Simulation summary

r2SCAN meta-GGA predicts that the (12-33) surface plane of Al2Cu3Pd4 [P-3m1, #164] has a surface energy per unit area of 1.77 J/m2.

r2SCAN meta-GGA predicts that the (105) surface plane of Nb2SrSb2O9 [I4/mmm, #139] (a different cut) (remark: perhaps lowered by a distortion) has a surface energy per unit area of 0.73 J/m2.

r2SCAN meta-GGA gives the (001) surface of AgCuCdSnS4 [I-4] a surface energy per unit area of 0.46 J/m2.

r2SCAN meta-GGA gives the (311) surface of Ru2FeSn [Fm-3m] a surface energy per unit area of 2.35 J/m2.

r²SCAN+rVV10 predicts that the (120) surface plane of GaMg2AgTe4 [Pmn21, #31] has a surface energy per unit area of 0.41 J/m2.

r²SCAN+rVV10 predicts that the (110) surface plane of HgNa2O2 [I4/mmm, #139] has a surface energy per unit area of 0.43 J/m2.

r2SCAN meta-GGA gives the (105) surface of Ba3Au4Sn4 [Immm] a surface energy per unit area of 0.59 J/m2.

r2SCAN meta-GGA gives the (001) surface plane of SnGaCuSe4 [I-4, #82] a surface energy per unit area of 0.48 J/m2.